Calculated properties

bare (001)-oriented monoclinic WO3 surface, ordered monolayer of the carboxylic acid C11H5F17O2 (R-COOH → RCOO* + H*, R = 1H,1H,2H,2H-perfluorodecyl, H* on a surface anion), 1.84 molecules per nm², 1 per cell by rev-vdW-DF2 (remark: this kind of calculation missed its lab check; protons moved, so the layer isn't quite the equation's product) -> film thickness from the topmost atom of the uncoated substrate to the topmost atom of the monolayer, ignoring hydrogen 7.6 Å
H-passivated Si(111) surface with one H per top-layer Si, ordered monolayer of the alkyne C6H10 (Si-H* + R-C≡CH → Si-CH=CHR*, R = butyl), 5.21 molecules per nm², 2 per cell by rev-vdW-DF2 (remark: this kind of calculation missed its lab check) -> film thickness from the topmost atom of the uncoated substrate to the topmost atom of the monolayer, ignoring hydrogen 6.7 Å
adsorbate-free Au(111) surface, ordered monolayer of the carboxylic acid C5H10O2 (R-COOH → RCOO* + ½ H2, R = butyl), 3.92 molecules per nm², 2 per cell by rev-vdW-DF2 (remark: this kind of calculation missed its lab check; without the herringbone reconstruction) -> film thickness from the topmost atom of the uncoated substrate to the topmost atom of the monolayer, ignoring hydrogen 5.8 Å
adsorbate-free Ta(110) surface, ordered monolayer of the thiol C8H18S (R-SH → RS* + ½ H2, R = octyl), 5.21 molecules per nm², 2 per cell by rev-vdW-DF2 (remark: this kind of calculation missed its lab check) -> film thickness from the topmost atom of the uncoated substrate to the topmost atom of the monolayer, ignoring hydrogen 11.0 Å
adsorbate-free Cu(111) surface, ordered monolayer of the amine C10H6F17N (R-NH2 → RNH2*, R = 1H,1H,2H,2H-perfluorodecyl), 3.04 molecules per nm², 1 per cell by rev-vdW-DF2 (remark: this kind of calculation missed its lab check) -> film thickness from the topmost atom of the uncoated substrate to the topmost atom of the monolayer, ignoring hydrogen 12.1 Å
adsorbate-free Co(0001) surface, ordered monolayer of the carboxylic acid C3H6O2 (R-COOH → RCOO* + ½ H2, R = ethyl), 3.81 molecules per nm², 1 per cell by rev-vdW-DF2 (remark: this kind of calculation missed its lab check) -> film thickness from the topmost atom of the uncoated substrate to the topmost atom of the monolayer, ignoring hydrogen 4.3 Å
β-Si3N4(0001) (6.0 OH/nm², 6.0 NH/nm²), ordered monolayer of the silanetriol C11H26O4Si (O-H* + R-Si(OH)3 → O-Si(OH)2R* + H2O, R = 11-hydroxyundecyl), 4 molecules per nm², 2 per cell by rev-vdW-DF2 (remark: this kind of calculation missed its lab check; the silanes aren't cross-linked) -> film thickness from the topmost atom of the uncoated substrate to the topmost atom of the monolayer, ignoring hydrogen 16.8 Å
bare (-111)-oriented monoclinic HfO2 surface, ordered monolayer of the phosphonic acid C4H11O3P (R-PO(OH)2 → RPO3H* + H*, R = butyl, H* on a surface anion), 4.58 molecules per nm², 2 per cell by rev-vdW-DF2 (remark: this kind of calculation missed its lab check; a proton has passed between the heads, so the equation gives their average form) -> film thickness from the topmost atom of the uncoated substrate to the topmost atom of the monolayer, ignoring hydrogen 7.3 Å
hydroxylated (0001) surface of α-Al2O3 with a bridging OH coverage of 15.3 per nm², ordered monolayer of the silanetriol C4H12O3Si (O-H* + R-Si(OH)3 → O-Si(OH)2R* + H2O, R = butyl), 5.11 molecules per nm², 1 per cell by rev-vdW-DF2 (remark: this kind of calculation missed its lab check; the silanes aren't cross-linked) -> film thickness from the topmost atom of the uncoated substrate to the topmost atom of the monolayer, ignoring hydrogen 7.2 Å
bare monoclinic ZrO2(-111), ordered monolayer of the thiol C10H5F17S (R-SH → RS* + H*, R = 1H,1H,2H,2H-perfluorodecyl, H* on a surface anion), 3.38 molecules per nm², 3 per cell by rev-vdW-DF2 (remark: this kind of calculation missed its lab check; protons moved, so the layer isn't quite the equation's product) -> film thickness from the topmost atom of the uncoated substrate to the topmost atom of the monolayer, ignoring hydrogen 12.8 Å
adsorbate-free Mo(110) surface, ordered monolayer of the phosphonic acid C4H11O3P (R-PO(OH)2 → RPO3* + H2, R = butyl), 4.09 molecules per nm², 2 per cell by rev-vdW-DF2 (remark: this kind of calculation missed its lab check) -> film thickness from the topmost atom of the uncoated substrate to the topmost atom of the monolayer, ignoring hydrogen 7.0 Å
clean (101) facet of anatase-phase TiO2, ordered monolayer of the phosphonic acid C2H7O3P (R-PO(OH)2 → RPO3H* + H*, R = ethyl, H* on a surface anion), 3.45 molecules per nm², 2 per cell by rev-vdW-DF2 (remark: this kind of calculation missed its lab check) -> film thickness from the topmost atom of the uncoated substrate to the topmost atom of the monolayer, ignoring hydrogen 4.2 Å
Ge(100)-(2×1), with one H on each dimer atom, ordered monolayer of the alkyne C6H10 (Ge-H* + R-C≡CH → Ge-CH=CHR*, R = butyl), 3.13 molecules per nm², 1 per cell by rev-vdW-DF2 (remark: this kind of calculation missed its lab check) -> film thickness from the topmost atom of the uncoated substrate to the topmost atom of the monolayer, ignoring hydrogen 5.0 Å
bare Cu2O(111) surface, ordered monolayer of the sulfonic acid C18H38O3S (R-SO3H → RSO3* + H*, R = octadecyl, H* on a surface anion), 4.84 molecules per nm², 3 per cell by rev-vdW-DF2 (remark: this kind of calculation missed its lab check; a non-stoichiometric surface may be more stable; not every molecule is bonded to the surface; protons moved, so the layer isn't quite the equation's product; includes a rearrangement of the surface) -> film thickness from the topmost atom of the uncoated substrate to the topmost atom of the monolayer, ignoring hydrogen 22.2 Å
adsorbate-free Rh(111) surface, ordered monolayer of the thiol C4H10S (R-SH → RS* + ½ H2, R = butyl), 4.02 molecules per nm², 1 per cell by rev-vdW-DF2 (remark: this kind of calculation missed its lab check) -> film thickness from the topmost atom of the uncoated substrate to the topmost atom of the monolayer, ignoring hydrogen 5.4 Å
adsorbate-free Ru(0001) surface, ordered monolayer of the phosphonic acid C4H11O3P (R-PO(OH)2 → RPO3H* + ½ H2, R = butyl), 3.97 molecules per nm², 1 per cell by rev-vdW-DF2 (remark: this kind of calculation missed its lab check) -> film thickness from the topmost atom of the uncoated substrate to the topmost atom of the monolayer, ignoring hydrogen 6.7 Å